{"compound": "orthorhombic Sc₃As₂", "space_group": "Pnma", "method": "r²SCAN", "unscreened intraband plasma energy [eV]": 1.75, "smallest principal value of unscreened ħω_p [eV]": 1.07, "energy of the lowest plasmon mode [eV]": 16.73, "percentage of solar radiation absorbed by an opaque slab [%]": 58, "luminous transmittance of a 10 nm thick film [%]": 46, "hyperbolic window width [eV]": 0.00}
{"compound": "rhombohedral Ba₂Mg₁₅Zn₂", "space_group": "R3̄m", "method": "r²SCAN", "unscreened intraband plasma energy [eV]": 3.24, "smallest principal value of unscreened ħω_p [eV]": 3.02, "energy of the lowest plasmon mode [eV]": 9.98, "−ε1/ε2 at 633 nm": 1.2, "percentage of solar radiation absorbed by an opaque slab [%]": 23, "luminous transmittance of a 10 nm thick film [%]": 23}
{"compound": "orthorhombic TiRh₄Ir", "space_group": "Cmmm", "method": "r²SCAN", "unscreened intraband plasma energy [eV]": 5.33, "smallest principal value of unscreened ħω_p [eV]": 4.32, "energy of the lowest plasmon mode [eV]": 9.69, "−ε1/ε2 at 633 nm": 0.36, "percentage of solar radiation absorbed by an opaque slab [%]": 27, "luminous transmittance of a 10 nm thick film [%]": 10}
{"compound": "orthorhombic MgPtSn₂", "space_group": "Cmcm", "method": "r²SCAN", "unscreened intraband plasma energy [eV]": 4.63, "smallest principal value of unscreened ħω_p [eV]": 4.38, "energy of the lowest plasmon mode [eV]": 14.52, "−ε1/ε2 at 633 nm": 0.15, "percentage of solar radiation absorbed by an opaque slab [%]": 37, "luminous transmittance of a 10 nm thick film [%]": 18}
{"compound": "tetragonal Li₂NiPdCd₂In₂", "space_group": "P4̄m2", "method": "r²SCAN", "unscreened intraband plasma energy [eV]": 7.13, "smallest principal value of unscreened ħω_p [eV]": 6.72, "energy of the lowest plasmon mode [eV]": 11.41, "−ε1/ε2 at 633 nm": 0.40, "percentage of solar radiation absorbed by an opaque slab [%]": 30, "luminous transmittance of a 10 nm thick film [%]": 33}
{"compound": "TaRh9Sn2", "space_group": "P4/mmm", "method": "r²SCAN", "unscreened intraband plasma energy [eV]": 4.23, "smallest principal value of unscreened ħω_p [eV]": 3.28, "energy of the lowest plasmon mode [eV]": 23.37, "percentage of solar radiation absorbed by an opaque slab [%]": 36, "luminous transmittance of a 10 nm thick film [%]": 13, "hyperbolic window width [eV]": 0.00}
{"compound": "trigonal Nb₂Ru₄Zn₃", "space_group": "P3̄m1", "method": "r²SCAN", "unscreened intraband plasma energy [eV]": 2.65, "smallest principal value of unscreened ħω_p [eV]": 2.12, "energy of the lowest plasmon mode [eV]": 15.28, "percentage of solar radiation absorbed by an opaque slab [%]": 41, "luminous transmittance of a 10 nm thick film [%]": 11, "hyperbolic window width [eV]": 0.00}
{"compound": "SrAgGe", "space_group": "Imm2", "method": "r²SCAN", "unscreened intraband plasma energy [eV]": 2.64, "smallest principal value of unscreened ħω_p [eV]": 2.50, "energy of the lowest plasmon mode [eV]": 12.09, "percentage of solar radiation absorbed by an opaque slab [%]": 54, "luminous transmittance of a 10 nm thick film [%]": 19, "hyperbolic window width [eV]": 0.00}
{"compound": "Ca2Cu15Al2", "space_group": "R-3m", "method": "r²SCAN", "unscreened intraband plasma energy [eV]": 5.26, "smallest principal value of unscreened ħω_p [eV]": 5.06, "energy of the lowest plasmon mode [eV]": 11.89, "−ε1/ε2 at 633 nm": 1.2, "percentage of solar radiation absorbed by an opaque slab [%]": 22, "luminous transmittance of a 10 nm thick film [%]": 34}
{"compound": "orthorhombic Ba₃Zn₂Ga₃", "space_group": "Cmcm", "method": "r²SCAN", "unscreened intraband plasma energy [eV]": 2.75, "smallest principal value of unscreened ħω_p [eV]": 1.92, "energy of the lowest plasmon mode [eV]": 9.89, "percentage of solar radiation absorbed by an opaque slab [%]": 48, "luminous transmittance of a 10 nm thick film [%]": 28, "hyperbolic window width [eV]": 0.00}
{"compound": "monoclinic ScZr₅P₆", "space_group": "C2/m", "method": "r²SCAN", "unscreened intraband plasma energy [eV]": 5.19, "smallest principal value of unscreened ħω_p [eV]": 4.70, "energy of the lowest plasmon mode [eV]": 18.61, "percentage of solar radiation absorbed by an opaque slab [%]": 44, "luminous transmittance of a 10 nm thick film [%]": 43, "hyperbolic window width [eV]": 0.00}
{"compound": "monoclinic CsNa₃Hg", "space_group": "P2₁/m", "method": "r²SCAN", "unscreened intraband plasma energy [eV]": 2.58, "smallest principal value of unscreened ħω_p [eV]": 1.97, "energy of the lowest plasmon mode [eV]": 4.46, "optical transparency window width ΔE above the plasmon [eV]": 8.32, "−ε1/ε2 at 633 nm": 1.5, "percentage of solar radiation absorbed by an opaque slab [%]": 30}